Calculated properties

Crystal; Symmetry; System; Theory; CBM depth below vacuum [eV]
triclinic AgCoO4P; P-1, no. 2; (100) slab, O termination above O and AgP, from the bulk band edges; HSE06 hybrid DFT; 3.92
K2H7P3O9; P-1; (101) surface, ending in H (out of HO) over O, H, HO, P, O (out of HO) and P, from the bulk band edges; HSE06 hybrid DFT; -0.31
Mg4MnTe4Se; I-4; (132) surface, ending in Mg over Mg2MnTe4Se, from the bulk band edges; HSE06 hybrid DFT; 3.09
tetragonal GeIn2Se; I-42d, no. 122; (101) slab, half a plane of In termination above Ge, from the bulk band edges; HSE06 hybrid DFT; 4.35